Simulation summary

compound & case & theory & remark & spin polarisation near the Fermi level [%] \\
\hline
L10 FeNi & under 10 GPa pressure & PBE & doubtful & -31.21 \\